crystal & functional & shortest distance across [Å] & interface dipole [eV] \\
\hline
NiAl (110) [Pm-3m] deposited on TiO$_2$ (100) [P4$_2$/mnm] & r²SCAN+rVV10 & 1.81 & -0.522 \\